Calculated properties

r2SCAN+rVV10 run on polar orthorhombic (Pca21) ZrO2 with La on 12.5% of the cation sites, Ge on 6.25% of the cation sites and compensating vacancies on 3.12% of the O sites, stress-free, one quasi-random Zr26La4Ge2O62 cell, uniform polarization reversal with oxygen crossing the cation planes, through Pbcm (remark: the polar phase is strongly distorted; a more distorted form of the stress-free polar phase is lower; includes an atom's hop to another site) finished: mean travel of the anions relative to the cations = 0.823 Å, effective charge of an anion over its travel = -2.01 e
r2SCAN+rVV10 run on (Mg, Si)-codoped w-GaN with Mg on 12.5% and Si on 12.5% of cation sites, stress-free, one quasi-random Ga36Mg6Si6N48 cell, uniform polarization reversal through the layered hexagonal structure finished: mean travel of the anions relative to the cations = 1.258 Å, effective charge of an anion over its travel = -2.99 e
r2SCAN+rVV10 run on Pca2₁ ZrO2 with 6.25% Ti on the cation sites, (001) film at -1% biaxial strain, one quasi-random Zr30Ti2O64 cell, uniform polarization reversal with oxygen crossing the cation planes, through Pbcm finished: mean travel of the anions relative to the cations = 0.687 Å, effective charge of an anion over its travel = -1.99 e
r2SCAN+rVV10 run on polar orthorhombic (Pca21) HfO2 with Pb on 3.12% of the cation sites and compensating vacancies on 1.56% of the O sites, stress-free, one quasi-random Hf31PbO63 cell, uniform polarization reversal through the tetragonal structure (remark: the tetragonal structure is no minimum here, so the path may pass by others) finished: mean travel of the anions relative to the cations = 0.528 Å, effective charge of an anion over its travel = -1.97 e
r2SCAN+rVV10 run on (Ca, Si)-codoped w-GaN with Ca on 8.33% and Si on 8.33% of cation sites, stress-free, one quasi-random Ga40Ca4Si4N48 cell, uniform polarization reversal through the layered hexagonal structure finished: mean travel of the anions relative to the cations = 1.284 Å, effective charge of an anion over its travel = -2.98 e
r2SCAN+rVV10 run on wurtzite AlN with Zn on 25% of the cation sites and Ta on 12.5% of the cation sites, stress-free, one quasi-random Al30Zn12Ta6N48 cell, uniform polarization reversal through the layered hexagonal structure finished: mean travel of the anions relative to the cations = 1.193 Å, effective charge of an anion over its travel = -2.98 e
r2SCAN+rVV10 run on ZrO2:(Y,F) in the polar Pca2₁ phase, 3.12% cation-site Y and 1.56% anion-site F, stress-free, one quasi-random Zr31YO63F cell, uniform polarization reversal through the tetragonal structure finished: mean travel of the anions relative to the cations = 0.569 Å, effective charge of an anion over its travel = -1.93 e
r2SCAN+rVV10 run on Pca2₁ HfO2 with 12.5% Sn on the cation sites, stress-free, one quasi-random Hf28Sn4O64 cell, uniform polarization reversal with oxygen crossing the cation planes, through Pbcm finished: mean travel of the anions relative to the cations = 0.715 Å, effective charge of an anion over its travel = -2.06 e
r2SCAN+rVV10 run on Hf0.25Zr0.75O2 in the polar orthorhombic phase (space group Pca2_1, No. 29) with uncompensated V_O on 4.69% of O sites, stress-free, one quasi-random Zr24Hf8O61 cell, uniform polarization reversal through the tetragonal structure finished: mean travel of the anions relative to the cations = 0.631 Å, effective charge of an anion over its travel = -1.97 e
r2SCAN+rVV10 run on wurtzite Al0.83Sc0.17N doped with 4.17% Lu on the cation sites, stress-free, one quasi-random Al38Sc8Lu2N48 cell, uniform polarization reversal through the layered hexagonal structure finished: mean travel of the anions relative to the cations = 1.129 Å, effective charge of an anion over its travel = -2.98 e
r2SCAN+rVV10 run on polar orthorhombic (Pca21) ZrO2 with Ge on 12.5% of the cation sites, with the dopants clustered on neighbouring sites, stress-free, Zr28Ge4O64 cell, uniform polarization reversal with oxygen crossing the cation planes, through Pbcm finished: mean travel of the anions relative to the cations = 0.861 Å, effective charge of an anion over its travel = -2.04 e
r2SCAN+rVV10 run on (Ca, Si)-codoped w-GaN with Ca on 12.5% and Si on 12.5% of cation sites, stress-free, one quasi-random Ga36Ca6Si6N48 cell, uniform polarization reversal through the layered hexagonal structure finished: mean travel of the anions relative to the cations = 1.264 Å, effective charge of an anion over its travel = -3.00 e
r2SCAN+rVV10 run on Y- and Nb-codoped o-HfO2 (Pca2₁), Y at 6.25% and Nb at 6.25% of the cation sublattice, stress-free, one quasi-random Hf28Y2Nb2O64 cell, uniform polarization reversal with the polar and spacer layers swapping roles finished: mean travel of the anions relative to the cations = 0.572 Å, effective charge of an anion over its travel = -1.96 e
r2SCAN+rVV10 run on polar orthorhombic (Pca21) ZrO2 with Y on 3.12% of the cation sites, Ga on 3.12% of the cation sites and compensating vacancies on 1.56% of the O sites, stress-free, one quasi-random Zr30YGaO63 cell, uniform polarization reversal through the tetragonal structure finished: mean travel of the anions relative to the cations = 0.454 Å, effective charge of an anion over its travel = -1.99 e
r2SCAN+rVV10 run on polar orthorhombic (Pca21) Hf0.5Zr0.5O2 with Si on 6.25% of the cation sites, stress-free, one quasi-random Hf15Zr15Si2O64 cell, uniform polarization reversal with the polar and spacer layers swapping roles finished: mean travel of the anions relative to the cations = 0.437 Å, effective charge of an anion over its travel = -1.94 e
r2SCAN+rVV10 run on wurtzite AlN doped with 16.7% La on the cation sites, stress-free, one quasi-random Al40La8N48 cell, uniform polarization reversal through the layered hexagonal structure finished: mean travel of the anions relative to the cations = 1.221 Å, effective charge of an anion over its travel = -2.96 e